DFT results

DFT-PBEsol predicts that the cobalt aluminum germanide Co$_{3}$Al$_{2}$Ge$_{2}$ (space group Immm, orthorhombic) (-0.5% biaxial strain in the (100) plane) has an average volume per atom of 12.6 Å^3/atom.
HSE12 predicts that Ga3P2As (space group P3m1) has a theoretical minimum direct energy gap of 2.501 eV.
DFT-r2SCAN predicts that VIr2Rh (space group P4/mmm) (+2% biaxial strain in the (110) plane, other dimensions held) has a theoretical VBM–CBM gap of 0.00 eV.
DFT-PBEsol predicts that TiTa2CN2 (space group P3m1) has a theoretical VBM–CBM gap of 0.00 eV.
DFT-HSE06 predicts that the Ti-Mo compound TiMo$_{3}$ (space group P4/nmm, tetragonal) has an average volume per atom of 15.5 Å^3/atom.
DFT-HSE06 predicts that SrMgAuSiGe (space group C222$_{1}$, orthorhombic) has a longitudinal wave velocity of the polycrystalline aggregate of 4.429 km s⁻¹, a speed of sound (shear waves, polycrystal) of 2.638 km s⁻¹ and a θ$_{D}$^el of 314.5 K.
DFT-PBEsol gives MnCo2In3 (space group Cmmm) a longitudinal wave velocity of the polycrystalline aggregate of 4.639 km s⁻¹, a speed of sound (shear waves, polycrystal) of 2.449 km s⁻¹ and a θ$_{D}$^el of 314.5 K.
DFT-HSE06 gives the Zr-V compound ZrV$_{3}$ (space group Fm-3m, cubic) a N(E) within ~0.2 eV of E$_{F}$ of 1.077 states/eV per atom and an average Fermi velocity of 4.477 10⁵ m/s.